1. Y3Zn2Ga, (110) film, about 8 Å thick, with In for the outermost Ga: HSE06 calculated energy gap 0.0 eV
2. Ti6TlSnC2 (Fm-3m): vdW-DF-cx cell volume per atom 15 A^3/atom
3. Mg6Pd5Sn (No. 71): r2SCAN+D3(BJ)-ATM cell volume per atom 16 A^3/atom
4. (010) SrRh2Bi2 surface (No. 11), 7.1-Å-thick slab: GGA-PBEsol workfunction 3.8 eV
5. Ti4Nb4Rh (I4/mmm): SG4 (remark: doubtful: it includes the strain energy of another functional's geometry) formation energy -0.2 eV per atom
6. Ti3Sn (No. 221): TM DOS within ~0.4 eV of E_F 1.461 states/eV per atom
7. Cd2Zn3Se2Te3 (Cm): TASK calculated energy gap 1.5 eV
8. B20 NiSi (P213), (001) surface, 11.2 Å film: r²SCAN DOS within ~0.2 eV of E_F 0.317 states/eV per atom
9. Na2Li2SnO4 (No. 2): HSE06 calculated energy gap 3.9 eV
10. MoVTe4 (Cm), sheet, 2 layers: rVV10 cleavage energy 0.6 J m⁻²
11. Ba4BiSe2 (No. 141), lanthanum on the barium site, 1 out of 16: PET-OMAD-S (machine-learned potential) substitutional energy 0.9 eV
12. Pb5Se3Te2 (Immm), (010) surface, 6.3 Å film: GGA-PBEsol conduction band minimum below the vacuum level 3.5 eV